Computed values

## Mg$_2$Cu$_6$C in Fm$\bar{3}$m, #225
rev-vdW-DF2 results
cell volume per atom: 12.9 Å3/atom

## La6Ga2NO in Fm-3m
r2SCAN meta-GGA results
remark: doubtful
electronic density of states near the Fermi level (within about 0.2 eV): 0.473 states/eV per atom

## Si$_7$C in Pmm2, #25, -1.6% axial strain in the [100] direction
HSE06 hybrid DFT results
strain energy: 2.201 meV atom⁻¹
applied uniaxial stress (σ > 0 for tension): -2.126 GPa

## NaYOsH$_6$ in F$\bar{4}$3m, #216, 4 GPa
r2SCAN meta-GGA results
cell volume per atom: 9.2 Å3/atom

## Ag$_2$B$_2$SSe$_3$ in C2, #5
r2SCAN meta-GGA results
average distance from B to its 4 nearest neighbors: 2.054 Å

## LuSi$_2$TaO$_8$ in I$\bar{4}$, #82
DFT (PBEsol) results
elastic constant C$_{13}$: 149.1 GPa
elastic constant C$_{33}$: 324.1 GPa
elastic constant C$_{44}$: 88.50 GPa
Poisson's ratio from the Hill-averaged bulk and shear moduli: 0.303
longitudinal acoustic velocity (polycrystalline average): 7.048 km s⁻¹
v$_t$ (polycrystal): 3.750 km s⁻¹

## Hf$_2$GaAl$_3$ in R$\bar{3}$m, #166
DFT-LDA results
calculated energy gap: 0.00 eV

## MgCdZnTe$_3$ in R3m, #160
DFT (PBEsol) results
directional harmonic mean hole mass ⟨1/m$_h$*⟩⁻¹: 0.238 m_0
modulus of rigidity (Hill average): 14.64 GPa
polycrystalline Young's modulus (Hill): 39.28 GPa
elastic constant C$_{11}$: 61.35 GPa
elastic constant C$_{12}$: 31.72 GPa

## LaRu$_2$Zn$_3$ in P6/mmm, #191
r2SCAN meta-GGA results
ρ$_{0λ}$ along c: 7.385 10⁻¹⁶ Ω m²

## 2H-vanadium(IV) telluride in P6$_3$/mmc, #194, using the MoTe$_2$ cell parameters
rVV10 results
frequency of the lowest Γ-point optical mode (negative values denote imaginary frequencies): 18.78 cm⁻¹

## K$_4$TeSe in P4/mmm, #123, using the Rb$_4$TeSe cell parameters
HISS+SOC results
calculated minimum direct band gap: 2.617 eV

## ScInGa$_2$N$_4$ in P2/m, #10, +2% axial strain in the [001] direction
r2SCAN meta-GGA results
strain energy: 3.794 meV atom⁻¹
applied uniaxial stress (σ > 0 for tension): 5.625 GPa